Q: What does r²SCAN give for the (001) surface of orthorhombic BeGeO<sub>3</sub> (space group Cmcm)?
A: The E<sub>surf</sub> is 0.46 J/m².

Q: What does r²SCAN+U give for rhombohedral Mn<sub>2</sub>O<sub>2</sub>(SO<sub>4</sub>) (space group R3m)?
A: The ΔH<sub>f</sub> is -1.68 eV/atom.

Task: estimate the r²SCAN result for trigonal MgBe<sub>2</sub>P<sub>2</sub> (space group P-3m1).
Answer: rigidity modulus 64 GPa and E 157 GPa

Q: What does r²SCAN+rVV10 give for triclinic BiMg<sub>2</sub>Se<sub>3</sub>F (space group P-1)?
A: The signed distance to the hull of all other phases (positive above) is 65 meV/atom and the cohesive energy is 3.72 eV/atom.